Computed values

Calculations on the (Ti_Hf–Zr_Hf) defect complex in monoclinic HfO2 (P21/c) (charge +1, spin 1/2, about C1 symmetry, nucleus: O with 3 Hf at 2.15 to 2.24 Å and 1 Ti at 2.24 Å, 2.83 Å from the atom with the most spin) with HSE06 yield a principal ¹⁷O hyperfine value (smallest in size) of -0.07 MHz, a principal ¹⁷O hyperfine value (middle in size) of -0.12 MHz, a principal ¹⁷O hyperfine value (largest in size) of -10.2 MHz and a core-polarization part of the isotropic ¹⁷O hyperfine coupling of 2.58 MHz.